Calculated properties

r2SCAN+D3(BJ) gives a neutral Cu-on-Hf antisite in Hf3PtCu2Zn3 (P31m) (27-atom cell) a density of states within about 0.4 eV of the Fermi level of 0.603 states/eV per atom. PBEsol+DMFT predicts that a gallium-on-aluminum substitution in MnIr$_{3}$Al$_{2}$ (P-3m1) (1 in 12) has a largest lasting moment of a d shell in the paramagnet of 3.719 μB and a largest instantaneous moment of a d shell of 3.859 μB. HSE06+D3(BJ) gives a sheet of Bi2Sb3GaTe9 (Cm) (2 layers) a calculated band gap of 0.5 eV. DFT-PBEsol gives a phosphorus-on-boron substitution in NpB$_{2}$C (R-3m) (1 in 12) a density of states within about 0.4 eV of the Fermi level of 1.301 states/eV per atom, a spin polarisation near the Fermi level of 68.74 %, a net spin moment of the cell of 19.27 μB and a largest spin moment on one atom of 2.908 μB. vdW-DF3-opt1 gives CaY$_{2}$Cu (P4/mmm) a density of states within about 0.4 eV of the Fermi level of 1.274 states/eV per atom. GAM gives a (100)-oriented Ag$_{2}$ZnIn surface (I4/mmm) (8.3 Å film) a work function of 4.1 eV. DFT (LDA) predicts that a sheet of ScIBr (P2$_{1}$/m) (2 layers) (remark: doubtful: the cells may differ in a second way, such as a distortion that only some of them made, so their differences needn't come from the stated change) has a density of states within about 0.2 eV of the Fermi level of 0.731 states/eV per atom. DFT-r2SCAN predicts that a (001)-oriented NbWMo$_{2}$C$_{2}$ surface (P2$_{1}$) (6.1 Å film) has a work function of 3.9 eV.